DFT results

- a-C:H (14 at.% H, density 2.165 g/cm³): r2SCAN+rVV10 (remark: a learned potential made the glass; this method failed its lab check; its conductivities tend to be low) Allen–Feldman κ at 100 K 0.419 W/(m K), Allen–Feldman κ at 150 K 0.732 W/(m K), Allen–Feldman κ at 200 K 1.04 W/(m K), Allen–Feldman κ at 250 K 1.32 W/(m K), Allen–Feldman κ at 400 K 1.94 W/(m K), Allen–Feldman κ at 500 K 2.20 W/(m K)
- amorphous aluminum silicon titanium oxide (Al0.63Si0.32Ti0.05O1.685): r2SCAN+rVV10 (remark: a learned potential made the glass; this method failed its lab check; its conductivities tend to be low) Allen–Feldman κ at 600 K 1.39 W/(m K)
- amorphous B42C41Si10H7 at 2.721 g/cm³: r2SCAN+rVV10 (remark: a learned potential made the glass; the glass is under strong stress; this method failed its lab check; its conductivities tend to be low) Allen–Feldman κ at 600 K 2.25 W/(m K)
- amorphous bismuth germanium tellurium oxide (Bi0.44Ge0.05Te0.51O1.78): r2SCAN+rVV10 (remark: a learned potential made the glass; this method failed its lab check; its conductivities tend to be low) Allen–Feldman κ at 600 K 0.526 W/(m K)